crystal  space group  case  method  result  experiment
B31 nickel monosilicide  -  (001) surface, 11.1 Å thick film  DFT-PBEsol  surface energy γ 2.17 J m⁻²  -
NaSbO2  C2/c  -  HSE06@PBE  calculated VBM–CBM gap 2.27 eV  -
Ga2Al2AsP3  Fmm2, #42  -  DFT-r2SCAN  average volume per atom 21.0 Å³/atom  -
Mg2CdZnTe4  P1, #1  neutral Mg-on-Zn antisite (site 2 of 2), 32-atom supercell  HSE06@PBE  calculated largest Eg near the Fermi energy 2.296 eV; calculated energy of the lowest unoccupied state relative to the highest occupied state 2.296 eV  -
trisilicon tetranitride  -  film, in (0001) orientation,, roughly 7 Å in thickness, outermost N sites occupied by P  HSE06@PBE  calculated minimum vertical band gap 3.041 eV  -
GeSi5  Imm2, #44  (010) surface, slab thickness 11.6 Å, H-passivated  HSE06@PBE  calculated minimum vertical band gap 1.554 eV  -
Al7GaTe4Se4  R3m, #160  -  PET-OMat-S+D3(BJ) (machine-learned potential)  elastic stiffness constant C44 8.03 GPa; highest Gamma-point phonon wavenumber of the calculated cell 437.7 cm⁻¹; mixing enthalpy with respect to R3m Al2TeSe and R3m Ga2TeSe 2.156 meV per atom  -
PdSe2  Pa-3  -  DFT-PBE  unit-cell edge length a 6.268 angstrom; density ρ 7.131 g/cm^3; mean nearest-neighbour distance 2.501 angstrom; minimum distance between any two atoms 2.438 angstrom  PdSe2 (distorted pyrite-type orthorhombic, Pbca): density = 6.77 g/cm³